DFT results

formula  symmetry  system  method  remark  E_form [eV]
Au1 C2 Sb1 Ti4  No. 187  neutral antisite Au on the Sb sublattice, 32-atom supercell, referenced to the pure elements  r²SCAN+SOC  -  -0.77
N7 Ti3 Zr4  No. 2  neutral antisite Zr on the Ti sublattice (site 1 of 2), 28-atom supercell, referenced to the pure elements  rMS-RPBEl  doubtful: it includes the strain energy of another functional's geometry  0.04
Mg3Cu8In  Cm  neutral Mg vacancy (next to 12 Cu, 1 In and 3 Mg), 36-atom cell, from the pure elements  SevenNet-0 (machine-learned potential)  -  1.53
Ge1 K1 Rb1 Zn1  No. 38  neutral vacant Ge site (site 1 of 2), 32-atom supercell, referenced to the pure elements  r²SCAN+rVV10  -  2.26
Mg2 Pt3 Sc2  No. 166  neutral antisite Pt on the Sc sublattice, 49-atom supercell, referenced to the pure elements  r²SCAN-L  doubtful: it includes the strain energy of another functional's geometry  1.60
In5 Mg1 Se8  No. 119  neutral interstitial N atom, 28-atom supercell, referenced to the pure elements  SOGGA11  doubtful: it includes the strain energy of another functional's geometry  2.24
Cl6 Hg1 Rb1 Tl1  No. 149  neutral interstitial O atom, 27-atom supercell, referenced to the pure elements  MACE-MPA-0 (machine-learned potential)  -  0.51
La1 N1 O2 Sc2  No. 164  neutral vacant N site, 24-atom supercell, referenced to the pure elements  LDA  doubtful: it includes the strain energy of another functional's geometry  4.95
Sc4As3S  Cmmm  neutral S vacancy, 32-atom cell, from the pure elements  optB88-vdW  doubtful: it includes the strain energy of another functional's geometry  5.02
As3 Cs1 Mg4  No. 123  neutral vacant Cs site, 32-atom supercell, referenced to the pure elements  vdW-DF-cx  -  3.82
Al4CN2O  I-42m  neutral N-on-C antisite, 40-atom cell, from the pure elements  HSE  doubtful: it includes the strain energy of another functional's geometry  -1.37
Cu4 La1 Rh2  No. 139  neutral antisite La on the Rh sublattice, 28-atom supercell, referenced to the pure elements  SevenNet-l3i5 (machine-learned potential)  -  1.06